Computed values

## inverse perovskite Sc3InN
r²SCAN results
energy of formation: -1.3 eV per atom

## monoclinic Zr4Co2In5 in P2/m
r²SCAN results
energy of formation: -0.4 eV per atom

## orthorhombic Mo2Ni6P3 in Pmmn
r²SCAN results
energy of formation: -0.5 eV per atom

## cubic TaW in Fd-3m
r²SCAN results
energy of formation: -0.1 eV per atom

## rhombohedral TiCrC2 in R-3m, treated as non-magnetic
r²SCAN results
energy of formation: -0.4 eV per atom

## tetragonal Ni6SnSi in P4/mmm
r²SCAN results
energy of formation: -0.3 eV per atom

## tetragonal SrCd4Sn2 in P42/mnm
r²SCAN results
energy of formation: -0.2 eV per atom

## tetragonal TiCuSiAs in P4/nmm
r²SCAN results
energy of formation: -0.5 eV per atom

## monoclinic HfTaSe4 in C2/m
r²SCAN+rVV10 results
energy of formation: -1.2 eV per atom

## orthorhombic YAu2Si in Cmcm
r²SCAN results
energy of formation: -0.7 eV per atom

## Fe3Co2Al3 in R3m
r²SCAN results
energy of formation: -0.3 eV per atom